| Compound | Space group | Functional | E_f [eV per atom] |
|---|---|---|---|
| ordered Cs2PbCl2I0.5Br1.5 | Amm2 | MACE-MPA-0 (machine-learned potential) | -1.7 |
| ordered Cd0.6Mg0.4Se0.8Te0.2 | R3m | BEEF-vdW | -0.8 |